Computed values

TASK predicts that interstitial hydrogen near the interfaces of Si3N4 with the two polar faces of GaN (0.9 Å deep in a-Si3N4 from interface 2 with the (000-1) N face of GaN, coordination 1 N (q = +1), 1 Si (q = -1)) (remark: one site in one model; a metastable level in HSE06; the same calculation in HSE06 missed its lab check) has a thermodynamic charge-state transition energy (0/-1) from the valence band top of GaN of 0.76 eV.
HISS gives V_N near the Al2O3/GaN(0001) interface (1.5 Å into the GaN from its (0001) gallium-face interface with Al2O3 (interface 1)) (remark: one site in one model; the defect moves or rebonds away from this site; includes a wider rearrangement of the stack; the same calculation in HSE06 missed its lab check) a thermodynamic charge-state transition energy (+3/+1) from the valence band top of GaN of 1.91 eV and a thermodynamic charge-state transition energy (+1/-1) from the valence band top of GaN of 3.90 eV.
HSE predicts that a N3≡Ga• dangling bond near the SiO2/GaN polar-face interfaces (0.7 Å into the GaN from its (0001) gallium-face interface with SiO2 (interface 1)) (remark: one site in one model; one charge is only metastable; this method failed its lab check on Si and SiC) has a thermodynamic charge-state transition energy (0/-1) from the valence band top of GaN of 3.76 eV.
TASK gives interstitial H near the interface of pseudomorphic Al0.25Ga0.75N on GaN(0001) (5.0 Å into the Al0.25Ga0.75N from interface 1, the Ga face, (0001), of GaN against Al0.25Ga0.75N, bonded to 1 N at charge +1, bonded to 1 Al + 2 Ga at charge -1) (remark: one site in one model; a metastable level in HSE06; the same calculation in HSE06 missed its lab check) a thermodynamic charge-state transition energy (0/-1) from the valence band top of GaN of 1.41 eV.